## SrAg2PbCl6 in #148, +1.5% uniaxial strain along [1-100], other dimensions held
PBEsol results
lowest optical phonon frequency at Γ (imaginary shown as negative): 35.44 cm-1

## Pd3S2 in #155
MACE-MPA-0 (machine-learned potential) results
lowest optical phonon frequency at Γ (imaginary shown as negative): 75.25 cm-1

## TlZnRhI6 in #149
PBEsol results
lowest optical phonon frequency at Γ (imaginary shown as negative): 20.98 cm-1

## LiZrRhPb in #216
PBEsol results
lowest optical phonon frequency at Γ (imaginary shown as negative): 148.3 cm-1
average high-frequency dielectric constant: 19.55
average lattice thermal conductivity at 300 K: 8.677 W m-1 K-1
isotropic average of the lattice thermal conductivity tensor at 300 K in the absence of isotopic disorder: 8.857 W m-1 K-1
mean long-wavelength refractive index: 4.421
double refraction (ne − no): 0.000

## MgY3C in #221, +1% uniaxial strain along [110]
HSE06 results
lowest optical phonon frequency at Γ (imaginary shown as negative): 109.4 cm-1

## ordered Zr0.5Ti0.5As in #186
PBEsol results
lowest optical phonon frequency at Γ (imaginary shown as negative): 103.0 cm-1

## TiRh2Ni in #123
GAM results
lowest optical phonon frequency at Γ (imaginary shown as negative): 182.8 cm-1

## LiScSTe in #156
LDA+SOC results
lowest optical phonon frequency at Γ (imaginary shown as negative): 113.6 cm-1